First-principles data

Within r2SCAN0, cubic K₄MgNi₃F₁₂ in #229 (remark: not the ground state) is found to have a largest spin moment on one atom of 1.840 μB.